Computed values

At the HSE06 level, C on the As site in zinc-blende GaAs [F-43m] (lowest-energy structure taken separately for each charge) shows a relaxation volume (charge -1, Fermi level at the valence band top) of -28.1 Å³, a relaxation volume (charge -1, Fermi level at the conduction band bottom) of -46.9 Å³, a slope of the formation energy with tensile biaxial strain in the (001) plane (charge -1, Fermi level at the valence band top) of 146 meV/% and a slope of the formation energy with tensile strain under uniaxial stress along [110] (charge -1, Fermi level at the valence band top) of 71 meV/%.

At the r2SCAN+rVV10 level, one HF molecule in amorphous hydrogenated silicon carbide (a-SiC:H) containing 42 at.% hydrogen (Si₄₀C₄₄H₆₀ model) (bottleneck of one cell, d(center–nearest atom) = 1.68 Å in the unperturbed host, guest–host d_min = 1.30 Å for H···H) (remark: the glass is a bond-switching model) shows a length of the hop over the barrier of 3.8 Å, a largest net move of an atom of the glass in the hop over the barrier of 0.1 Å, a barrier of that single hop from its shallower side (at coarser settings) of 0.55 eV and a barrier of that single hop from its deeper side (at coarser settings) of 0.57 eV.

At the LAK on r2SCAN geometries level, an In atom (bonded to 6 O; 3.56 Å from the defect) at interstitial H (charge -1; as H on metal; nearest metals In at 1.8 Å, Zn at 1.8 Å, Ga at 2.8 Å, In at 2.9 Å and Zn at 3.0 Å) in amorphous In-Ga-Zn-O (In:Ga:Zn = 4:2:3) (remark: such values missed their lab check, which had only other elements; a learned potential made the glass; usually not the lowest form at this charge) shows a quadrupole coupling C_Q of ¹¹⁵In of -164 MHz.

At the scalar-relativistic Hartree-Fock level, an isolated Ga⁰–Pt⁰ atom pair (classical trajectories on the repulsive branch of the lowest potential curve found, at the stated c.m. energy) (remark: not checked against measurements) shows a momentum-transfer cross section (at 100 eV) of 4.66 Å², a momentum-transfer cross section (at 300 eV) of 3.01 Å², a momentum-transfer cross section (at 1000 eV) of 1.70 Å² and a momentum-transfer cross section (at 3000 eV) of 0.953 Å².

According to r²SCAN, Ga on the Al site adjacent to C on the Al site in α-Al₂O₃ [R-3c] (charge +1, C1 symmetry, local vibrational mode: the highest of 3) has a share of the mode's kinetic energy (on the defect's C) of 0.75, a share of the mode's kinetic energy (on an O 1.29 Å from the defect's C) of 0.14, a share of the mode's kinetic energy (on an O 1.30 Å from the defect's C) of 0.06 and an angle of the motion from the c axis (for the defect's C) of 89 degrees.

At the r2SCAN+rVV10 level, wurtzite GaN with Zn on 6.25% of the cation sites and compensating vacancies on 2.08% of the N sites (stress-free, one quasi-random Ga45Zn3N47 cell) (remark: the same calculation in HSE06 missed its lab check) shows a computed band gap (counting any defect levels) of 1.10 eV.

At the PBEsol on HSE06 geometries level, Mg on Si's site in β-Si3N4 [P63/m] (charge 0, spin 1, about Cs symmetry, nucleus: N with 3 Si at 1.72 to 1.74 Å, 5.58 Å from the atom with the most spin, mean of 2 alike) shows an isotropic ¹⁴N hyperfine coupling a of 0.70 MHz, an axial ¹⁴N hyperfine coupling b (A∥ = a + 2b) of 0.80 MHz, a quadrupole coupling eQVzz/h of ¹⁴N of -1.96 MHz and a net spin on the atom (in its Voronoi cell) of 0.029 electrons.

At the r2SCAN+rVV10 level, the etch step HF(g) → F (on 1 Zr) + H (on 1 O) (HF splitting its H-F bond, starting over Zr and O) on fluorinated monoclinic ZrO2(-111), with 18.0 F per nm² (periodic slab with a lateral area of 1.33 nm²) (remark: the surface is metastable, as it has a lower form; charges from the smooth valence density) shows a total Bader charge of the atoms that came from the gas (at the transition state) of 0.04 e.

At the PBE0-D3(BJ) level, the gas-phase reaction ZnMe2 + HF → ZnMeF + CH4 (remark: not checked against measurements) shows a reaction enthalpy at 298 K of -98.6 kJ/mol and a reaction entropy at 298 K and 1 bar of -13 J/(mol K).

According to rev-vdW-DF2, single Pt adatom on a free-standing pristine 1H-NbS₂ monolayer (at the highest point of the minimum-energy path through the sheet) has a deformation energy of the sheet of 4.42 eV.

At the HSE06 (relaxed in HSE06) level, interstitial O in amorphous InGaZnO4 (cooled at 270 K/ps) (at a site where it rests at charge 0 as a peroxide ion, with O bonded to Ga at 1.95 Å, Zn at 2.02 Å, and O bonded to Zn at 1.95 Å, In at 2.15 Å) (remark: a learned potential made the glass; not checked against measurements, and a related check on crystals missed; one site in one model) shows a transition level below conduction band (0/-1) of 0.64 eV, a transition level below conduction band (-1/-2) of 1.40 eV, a transition level above valence band (0/-2) of 1.56 eV, a transition level above valence band (0/-1) of 1.94 eV and a transition level above valence band (-1/-2) of 1.18 eV.

According to transition-state theory on r2SCAN+rVV10 with PBEsol's prefactor, a single Ir adatom on the Ir(110) surface (remark: this method missed its lab check on barriers; the program warned about an electronic state; the slab's magnetism may be an artefact; the prefactor is assumed, and may be tenfold off) has a rate per path of exchange with a surface atom (25 °C) of 4.4e-05 s⁻¹, a rate per path of exchange with a surface atom (100 °C) of 0.085 s⁻¹, a rate per path of exchange with a surface atom (250 °C) of 480 s⁻¹ and a rate per path of exchange with a surface atom (400 °C) of 57000 s⁻¹.